{"formula": "EuCd2As2", "sg": "P-3m1", "case": "(0001)-oriented surface, 14.2-Å-thick slab", "xc": "DFT-r2SCAN", "total magnetic moment per atom [μ_B/atom]": 1.40}
{"formula": "Ce2BiO2", "sg": "I4/mmm", "xc": "DFT-PBEsol", "total magnetic moment per atom [μ_B/atom]": 0.21}
{"formula": "Sr2WCrO6", "sg": "P4/mmm", "xc": "SCAN", "total magnetic moment per atom [μ_B/atom]": 0.26}
{"formula": "Ca2TiMn2O8", "sg": "C2/m", "xc": "DFT-PBEsol", "total magnetic moment per atom [μ_B/atom]": 0.46}
{"formula": "Co3Pd", "sg": "Imm2", "case": "(100)-oriented surface, 7.7-Å-thick slab", "xc": "DFT-PBEsol", "total magnetic moment per atom [μ_B/atom]": 1.45}
{"formula": "FePdNi2", "sg": "I4/mmm", "case": "(100) surface, 5.4 Å film", "xc": "DFT-PBEsol", "total magnetic moment per atom [μ_B/atom]": 1.20}
{"formula": "SRO", "sg": "Pnma", "xc": "DFT-PBE", "total magnetic moment per atom [μ_B/atom]": 0.40, "experiment": "saturation moment per atom = 0.28 μB (orthorhombic perovskite)"}
{"formula": "FeCoNi", "sg": "Imm2", "case": "(010)-oriented surface, 5.3-Å-thick slab", "xc": "DFT-PBE", "total magnetic moment per atom [μ_B/atom]": 1.77}
{"formula": "Co", "sg": "Fm-3m", "case": "(001) surface, 6.9 Å film", "xc": "DFT-PBE", "total magnetic moment per atom [μ_B/atom]": 1.70}
{"formula": "Cu2SeSO8", "sg": "Amm2", "xc": "DFT-PBEsol", "total magnetic moment per atom [μ_B/atom]": 0.17}
{"formula": "B2 NiMn", "sg": "Pm-3m", "case": "(110) surface, 4.1 Å film", "xc": "DFT-PBE", "total magnetic moment per atom [μ_B/atom]": 2.22}
{"formula": "Y2Mn2AlSb", "sg": "Amm2", "case": "(010) surface, 7.9 Å film", "xc": "WC", "total magnetic moment per atom [μ_B/atom]": 0.82}
{"formula": "Fe3CoNi4B4", "sg": "Amm2", "xc": "vdW-DF-cx", "total magnetic moment per atom [μ_B/atom]": 0.57}
{"formula": "RhCoAl2", "sg": "P4/mmm", "case": "(110)-oriented surface, 4.2-Å-thick slab", "xc": "DFT-PBE", "total magnetic moment per atom [μ_B/atom]": 0.23}
{"formula": "MnCoPdNi", "sg": "Pmm2", "case": "(110) surface, 6.4 Å film", "xc": "DFT-PBEsol", "total magnetic moment per atom [μ_B/atom]": 1.63}
{"formula": "MnFeP2S6", "sg": "C2", "xc": "HSEsol", "total magnetic moment per atom [μ_B/atom]": 0.90}